Compound  Symmetry  Theory  Result
C₂₆H₁₈Br₂Cl₂CuN₄O₆S₂  P1̄  r2SCAN+rVV10  shortest C–Cl bond length 1.73 Å; shortest C–Br bond length 1.90 Å; shortest Cu–O bond length 1.92 Å
Cs3GdP2S8  P21  r2SCAN+rVV10  S 3p electron count per atom (filled states) 4.7; occupied S 3p band center relative to the valence band maximum -2.18 eV